Calculated properties

orthorhombic Ta4NbW3Ir2 in No. 38; r²SCAN+rVV10+SOC; electronic density of states near the Fermi level (within about 0.4 eV) 0.625 states/eV per atom
Hf2TaSe6, neutral Ta_Hf defect in a sheet, supercell size: 36 atoms; optB86b-vdW; electronic density of states near the Fermi level (within about 0.4 eV) 0.353 states/eV per atom
orthorhombic Ir3Rh5 in No. 25; HSEsol; electronic density of states near the Fermi level (within about 0.4 eV) 0.861 states/eV per atom
cubic HfFe4Al in No. 216, neutral Hf_Al defect, supercell size: 24 atoms; SCAN+rVV10; electronic density of states near the Fermi level (within about 0.4 eV) 0.634 states/eV per atom; spin polarisation of the electronic states near the Fermi level -3.73 %; total magnetic moment per cell 27.8 μB; highest spin moment of any atom 1.987 μB
Ba2Au4AgSi3 in P-4m2, neutral Ag-on-Au antisite (site 2 of 3), 30-atom cell; r2SCAN meta-GGA; electronic density of states near the Fermi level (within about 0.4 eV) 0.384 states/eV per atom
tetragonal ScHfZrZn3 in No. 139; vdW-DF3-opt1; electronic density of states near the Fermi level (within about 0.4 eV) 0.736 states/eV per atom
Hf2VPd9 in P4/mmm; vdW-DF; electronic density of states near the Fermi level (within about 0.4 eV) 0.425 states/eV per atom; spin polarisation of the electronic states near the Fermi level 78.38 %; highest spin moment of any atom 1.714 μB
cubic Fe2CoGe in No. 216; WC; electronic density of states near the Fermi level (within about 0.4 eV) 0.661 states/eV per atom; spin polarisation of the electronic states near the Fermi level -4.53 %; highest spin moment of any atom 2.574 μB
hexagonal Zr5Sb3Se in No. 193, neutral Va_Zr defect (5-fold site), supercell size: 36 atoms; r²SCAN+SOC; electronic density of states near the Fermi level (within about 0.4 eV) 0.565 states/eV per atom
orthorhombic FeCu2Al4 in No. 69; TM; electronic density of states near the Fermi level (within about 0.4 eV) 0.489 states/eV per atom
B2 TiCo, Pd_Ti defect, sublattice concentration 1/16; DFT (PBEsol); electronic density of states near the Fermi level (within about 0.4 eV) 1.009 states/eV per atom; spin polarisation of the electronic states near the Fermi level 9.03 %; total magnetic moment per cell 5.649 μB; highest spin moment of any atom 0.611 μB
monoclinic Co5Ni2Al7 in No. 12, neutral Ni_Al defect (next to 6 Al, 6 Co and 2 Ni), supercell size: 28 atoms; DFT (PBEsol); electronic density of states near the Fermi level (within about 0.4 eV) 0.637 states/eV per atom; total magnetic moment per cell 0.000 μB; highest spin moment of any atom 0.000 μB